Calculated properties

formula; space group; method; result
Cs₂KCu₂F₇; I4/mmm, No. 139; r2SCAN meta-GGA; ΔH_f -2.44 eV atom⁻¹
La2RuOsP2O2; P-4m2; r2SCAN meta-GGA; "L* 70; a* value 5; CIELAB b* 7; CIE 1976 a,b chroma 8"
Ti₄ZnSnN₂; P6̄m2, No. 187; r2SCAN meta-GGA; "EFG tensor eigenvalue V_zz for Zn -9.51 ×10²¹ V/m²; η of the EFG at Zn 0.00; Zn NQCC (absolute value) 28.1 MHz; highest NQR transition frequency for Zn 8.42 MHz; EFG tensor eigenvalue V_zz for Sn -26.6 ×10²¹ V/m²; η of the EFG at Sn 0.00"
Ca2NiIr4P3; P-4m2; r2SCAN meta-GGA; maximum ρλ over the transport axes 73.3 ×10⁻¹⁶ Ω m²